DFT results

With r²SCAN ΔSCF on r²SCAN+rVV10 geometries, we obtain for an S atom (bonded to 2 H, and to Al of the surface; donating 2 H bonds to F) of intact adsorbed H2S on AlN(0001), with three F for every four top Al atoms (coverage 1.00 per nm²) (remark: its lab check passed, but had no case like this; the slab has an unscreened polarization field; the slab's own field lowers the top's lines by roughly 0.55 eV against the substrate's; a bond of the surface opens) a core-level S 2p3/2 binding energy (from the vacuum level of the adsorbate-free surface, calibrated to one measured line) of 170.15 eV.

Calculations on an S atom (in CH3O3S; bonded to 3 O and C; accepting an H bond from O) of reacted MeSO3H (split into CH3O3S (on Cu) and H (on O)) on bare Cu2O(111) (coverage 0.81 per nm²) with HSE06 ΔSCF on r²SCAN+rVV10 geometries (remark: its lab check passed, but had no case like this; another termination may be more stable; the surface is metastable, as it has a lower form; includes a rearrangement of the slab; other products may be lower; less sure, as electrons probably drifted into a level that the hole pulls down) yield a core-level S 2p3/2 binding energy (from the vacuum level of the adsorbate-free surface, calibrated to one measured line) of 173.41 eV.

Calculations on a surface S atom (bonded to 2 H; accepting an H bond from S, donating an H bond to S; 2.2 Å above the adsorbate-free surface's top heavy atom) beside reacted HBr (split into Br (on Zn) and H (on S)) on zb-ZnS(110) with one H₂S per outermost Zn, 1/3 dissociated into SH + H (surface coverage 0.82 nm⁻²) with HSE06 ΔSCF on r²SCAN+rVV10 geometries (remark: its lab check passed, but had no case like this; the surface is metastable, as it has a lower form; other products may be lower) yield a core-level S 2p3/2 binding energy (from the vacuum level of the adsorbate-free surface, calibrated to one measured line) of 168.29 eV and a core-level S 2p3/2 binding-energy shift (relative to the substrate's own line) of 1.93 eV.

Calculations on an S atom (bonded to C, and to Ti of the surface) of intact adsorbed COS on clean (100) surface of TiN (surface coverage 0.86 nm⁻²) with RPBE ΔSCF on r²SCAN+rVV10 geometries (remark: its lab check passed, but had no case like this) yield a core-level S 2p3/2 binding energy (from the Fermi level, calibrated to one measured line) of 161.85 eV.

With HSE06 ΔSCF, we obtain for an added S atom (bonded to 2 Si at 2.12 to 2.16 Å with an angle of 110°; 0.4 Å into the Si from the interface) at a regular Si-Si bond with added S (charge 0; 0.9 Å into the Si from the interface) in a stack of nitrogen-containing SiO₂ on the (001) surface of silicon (remark: atoms' shifts narrowly missed their lab check; one small model of the interface) a core-level S 2p3/2 binding energy (from the valence band maximum of Si, calibrated to one measured line) of 161.12 eV.